{"formula": "Co4PtNi", "sg": "P6/mmm", "case": "at p = 6 GPa", "xc": "BLYP", "net magnetization [μB per atom]": 1.31}
{"formula": "Co7Al2", "sg": "P-3m1", "xc": "PET-OMat-S (machine-learned potential)", "Voigt–Reuss–Hill shear modulus [GPa]": 61.56, "Hill Young's modulus E_H [GPa]": 165.6, "second-order elastic constant C11 [GPa]": 313.4, "second-order elastic constant C12 [GPa]": 132.2, "second-order elastic constant C13 [GPa]": 91.53, "second-order elastic constant C33 [GPa]": 345.9}
{"formula": "LaBiO2S", "sg": "I4mm", "xc": "RPA@r2SCAN", "ΔE_f [eV atom⁻¹]": -2.23}
{"formula": "PtCuPTe2", "sg": "Cmc21", "xc": "DFT (PBEsol)", "calculated bandgap energy [eV]": 0.00}
{"formula": "NaAgSe", "sg": "P63/mmc", "xc": "r2SCAN+D3(BJ)", "calculated min. direct gap [eV]": 0.172}
{"formula": "CaSc3", "sg": "P-6m2", "xc": "DFT (PBEsol)", "volume [Å³ per atom]": 26.6}
{"formula": "Hf3FeCo2Pt6", "sg": "C2/m", "xc": "DFT (PBEsol)", "remark": "doubtful: it relaxed to a cell whose proportions differ from the given one's by over 8%", "ΔH_mix relative to HfCoPt2 (P4/mmm) and HfFePt2 (P4/mmm) [meV atom⁻¹]": 5.226, "Hill-averaged Poisson ratio": 0.280, "longitudinal wave velocity of the polycrystalline aggregate [km s⁻¹]": 4.768, "polycrystalline transverse sound velocity [km s⁻¹]": 2.636, "Θ_D (elastic) [K]": 356.2}
{"formula": "AgTlGeF6", "sg": "P312", "xc": "DFT (r2SCAN)", "remark": "doubtful", "cell length c [Å]": 5.357}